Computed values

According to DFT (PBEsol), the orthorhombic Ag₂Cu (001) surface (space group Fmmm) (16.4 Å film) has a mean nearest-neighbour (NN) spacing of 2.668 Å, a film thickness (nucleus to nucleus) of 14.39 Å and a minimum interatomic distance of 2.447 Å.
According to DFT (PBEsol), a neutral bromine-site vacancy (VBr) in a sheet of RhPoBr (36-atom cell) has a work function of 4.28 eV.
At the hybrid DFT (HSE06) level, orthorhombic Ga₂Al₂P₃As (space group Cmm2) shows a K0 of 84 GPa.
According to DFT (r2SCAN), monoclinic Nb₂Mo₁₆C₉ (space group C2/m) (close pair) has a shortest Nb–Nb distance of 2.934 Å.